When monoclinic K3RbAuBr2Cl (Pm) is calculated with DFT-r2SCAN, the Voigt–Reuss–Hill shear modulus is 7.93 GPa, the VRH Young's modulus is 20.29 GPa, the ΔH_mix relative to Rb4AuBr2Cl (P2/m) and K4AuBr2Cl (P2/m) is 1.990 meV per atom, the ν_VRH is 0.280, the longitudinal sound velocity vl (polycrystalline) is 2.765 km/s and the aggregate shear-wave velocity VS is 1.528 km/s. We ran DFT (LDA) on orthorhombic CaMgZn2Se4 (Amm2) (remark: doubtful: it includes the strain energy of another functional's geometry) and found that its formation energy per atom is -0.97 eV atom⁻¹. When the hexagonal TiNbSi (10-10) surface (P-62m) (11.7 Å film) is calculated with PET-MAD-S 1.6 (machine-learned potential), the surface energy per unit area is 2.59 J m-2. When the hexagonal BaPtZn (11-20) surface (P-6m2) (4.4 Å film) is calculated with HISS, the calculated bandgap is 0.00 eV.